Calculated properties

crystal	space group	method	computed smallest direct band-gap energy E<sub>g</sub>,dir [eV]	observed
γ-In<sub>2</sub>Se<sub>3</sub>	-	r²SCAN+rVV10	1.50	band gap 2.0 eV (γ, approximate)
Th<sub>3</sub>N<sub>4</sub>	R-3m, no. 166	HSE	2.86	-
TlAu<sub>3</sub>I<sub>4</sub>	P-1, no. 2	r²SCAN+rVV10	1.96	-
Tl3Fe5O10	R3	r²SCAN+U	1.68	-